Simulation summary

Crystal & System & Method & Remark & Result \\
\hline
α-cristobalite SiO$_2$(101) surface with 4.9 single silanol groups per nm² & surface O atom (bonded to H and Si, and to Zr of the adsorbate; 0.1 Å above the adsorbate-free surface's top heavy atom) beside the adsorbed product of the step O-Zr(NMe2)3* + H → O-Zr(NMe2)2(NMeCH2)* + H2 (earlier: Zr(NMe2)4 binds at O-H and loses NMe2 as HNMe2), adsorbate coverage of 0.61 per nm² & PBEsol ΔSCF on r2SCAN+rVV10 geometries & its lab check passed, but had no case like this; the product may have lower forms & core-level O 1s binding energy (from the vacuum level of the adsorbate-free surface, calibrated to one measured line) 538.87 eV; core-level O 1s binding-energy shift (relative to the substrate's own line) 0.92 eV \\
hydroxylated m-HfO$_2$(001) at a bridging OH coverage of 7.6 nm⁻² & surface O atom (bonded to 2 Hf; accepting an H bond from N; 0.6 Å below the adsorbate-free surface's top heavy atom) beside reacted Zr(NMe2)4 (turned into C8H26N4Zr (with H2 from the slab, on O)), adsorbate coverage of 0.95 per nm² & HSE06 ΔSCF on r2SCAN+rVV10 geometries & its lab check passed, but had no case like this; other products may be lower & core-level O 1s binding energy (from the vacuum level of the adsorbate-free surface, calibrated to one measured line) 534.50 eV; core-level O 1s binding-energy shift (relative to the substrate's own line) -0.81 eV \\
bare monoclinic-phase ZrO$_2$ (001) substrate & surface O atom (bonded to 2 Zr, and to Mo of the adsorbate; 0.4 Å above the adsorbate-free surface's top heavy atom; one of 2 alike) beside reacted MoO2Cl2 (split into ClMoO2 (on O and Zr) and Cl (on Zr)), adsorbate coverage of 0.93 per nm² & r2SCAN ΔSCF on r2SCAN+rVV10 geometries & its lab check passed, but had no case like this; the surface is metastable, as it has a lower form; other products may be lower & core-level O 1s binding energy (from the vacuum level of the adsorbate-free surface, calibrated to one measured line) 535.94 eV; core-level O 1s binding-energy shift (relative to the substrate's own line) 0.26 eV; initial-state part of the O 1s shift (relative to the substrate's own line) 0.33 eV; final-state (screening) part of the O 1s shift (relative to the substrate's own line) -0.07 eV \\
hydroxyl-covered wurtzite-type ZnO(0001) bearing 5.6 bridge-bonded OH groups per square nanometer & O atom (in C2H5OZn; bonded to C and Zn, and to Zn of the surface) of the adsorbed product of the step O-ZnEt* + H2O2 → O-Zn(OEt)* + H2O (earlier: ZnEt2 binds at O-H and loses Et as C2H6), adsorbate coverage of 0.92 per nm² & HSE06 ΔSCF on r2SCAN+rVV10 geometries & its lab check passed, but had no case like this; the slab has an unscreened polarization field; the slab's own field lowers the top's lines by roughly 0.2 eV against the substrate's; the product may have lower forms & core-level O 1s binding energy (from the vacuum level of the adsorbate-free surface, calibrated to one measured line) 534.10 eV; core-level O 1s binding-energy shift (relative to the substrate's own line) 0.98 eV \\
clean α-Al$_2$O$_3$(0001) surface & surface O atom (bonded to 2 Al, and to Si of the adsorbate; 0.3 Å above the adsorbate-free surface's top heavy atom) beside intact adsorbed SiH2(NMe2)2, adsorbate coverage of 0.73 per nm² & r2SCAN ΔSCF on r2SCAN+rVV10 geometries & its lab check passed, but had no case like this; partly dissociated, with a bond stretched by over 18%; a bond of the surface opens & core-level O 1s binding energy (from the vacuum level of the adsorbate-free surface, calibrated to one measured line) 536.77 eV; core-level O 1s binding-energy shift (relative to the substrate's own line) 1.43 eV; initial-state part of the O 1s shift (relative to the substrate's own line) 1.35 eV; final-state (screening) part of the O 1s shift (relative to the substrate's own line) 0.08 eV \\
hydroxylated hexagonal La2O3(0001), with 10.0 OH per nm² & surface O atom (bonded to H and 2 La, and to C of the adsorbate; donating an H bond to O; 0.1 Å above the adsorbate-free surface's top heavy atom) beside intact adsorbed HCOOH, coverage 0.83 per nm² & HSE06 ΔSCF on r2SCAN+rVV10 geometries & its lab check passed, but had no case like this; one of several forms of this termination; the surface is metastable, as it has a lower form; at best metastable, as a reacted form is lower; a bond of the surface opens; a little less sure, as it converged slowly & core-level O 1s binding energy (from the vacuum level of the adsorbate-free surface, calibrated to one measured line) 536.16 eV \\